Computed values

clean (110)-oriented GaP surface, neutral As atom on P's site, A = 1.25 nm² per surface cell by RPBE//r2SCAN+rVV10 (remark: r2SCAN+rVV10 missed its lab check) → segregation energy from the sixth atomic layer to the top atomic layer, negative if favourable -0.31 eV, 6th-to-2nd-layer segregation energy, negative when segregation is favoured -0.03 eV, subsurface segregation energy from layer 6 to layer 3, negative if favored -0.05 eV, fourth-layer segregation energy, referenced to the sixth layer, negative if favourable 0.00 eV
bare GaAs(110) with an in-plane strain of +3.0%, neutral Zn atom on Ga's site, A = 1.44 nm² per surface cell by RPBE//r2SCAN+rVV10 (remark: r2SCAN+rVV10 missed its lab check) → segregation energy from the sixth atomic layer to the top atomic layer, negative if favourable -0.13 eV, 6th-to-2nd-layer segregation energy, negative when segregation is favoured 0.01 eV, subsurface segregation energy from layer 6 to layer 3, negative if favored -0.02 eV, fourth-layer segregation energy, referenced to the sixth layer, negative if favourable -0.01 eV
clean AlAs(110), neutral In atom on Al's site, 1.36 nm² cell by rev-vdW-DF2//r2SCAN+rVV10 (remark: r2SCAN+rVV10 missed its lab check) → segregation energy from the sixth atomic layer to the top atomic layer, negative if favourable -0.39 eV, 6th-to-2nd-layer segregation energy, negative when segregation is favoured -0.08 eV, subsurface segregation energy from layer 6 to layer 3, negative if favored -0.03 eV, fourth-layer segregation energy, referenced to the sixth layer, negative if favourable 0.00 eV